wurtzite ZnO (space group P63mc), vacancy–lithium complex (VO–LiZn), charge 0, spin 1/2, about Cs symmetry, nucleus: Li with 3 O at 1.88 Å, part of the defect, 3.56 Å from the atom with the most spin by r2SCAN on HSE06 geometries (remark: this charge is never the stable one) => isotropic ⁷Li hyperfine coupling a -0.22 MHz, axial ⁷Li hyperfine coupling b (A∥ = a + 2b) 0.88 MHz, quadrupole coupling eQVzz/h of ⁷Li -0.42 MHz, net spin on the atom (in its Voronoi cell) 0.042 electrons